formula & space group & theory & result \\
\hline
La$_{3}$Ir$_{4}$Si$_{4}$ & Immm, no. 71 & r²SCAN & bulk modulus K 145 GPa \\
Sr$_{2}$Mg$_{6}$Sn$_{3}$ & P$\bar{6}$2m, no. 189 & r²SCAN & R at λ = 450 nm 59 %; R at λ = 550 nm 54 %; R at λ = 633 nm 50 %; R at λ = 650 nm 50 % \\